Within PBEsol ΔSCF on r2SCAN geometries, an Ir atom occupying a Ga lattice site (IrGa) in Ga1 In1 O4 Zn1 [#10] (Ga and Zn ordered in rows, charge +2, atom: Zn with 5 O at 1.94 to 2.29 Å, 3.4 Å from the defect) (remark: such values missed their lab check, which had only other elements) is found to have a core-level Zn 2p binding-energy shift (relative to the perfect crystal) of 0.86 eV.